r²SCAN ΔSCF on r²SCAN+rVV10 geometries gives a C atom (in a molecule with no bond to the surface; bonded to 2 H, N and C) of intact adsorbed HNEtMe on amorphous SiO2 with 4.1 OH per nm² (coverage 0.69 per nm²) (remark: its lab check passed, but had no case like this; one small patch, and a learned potential made the glass; the surface is metastable, as it has a lower form; at best metastable, as a reacted form is lower) a core-level C 1s binding energy (from the vacuum level of the adsorbate-free surface, calibrated to one measured line) of 291.45 eV.